Within DD-PBE0 on HSE06 geometries, C on As's site next to a vacancy of As in zinc-blende GaAs [F-43m] (charge -1, spin 1/2, about C1 symmetry, nucleus: As with 4 Ga at 2.44 to 2.51 Å, 2.48 Å from the atom with the most spin) (remark: this charge is never the stable one) is found to have a CQ(⁷⁵As) of 38.9 MHz and a Voronoi spin population of the atom of 0.060 electrons.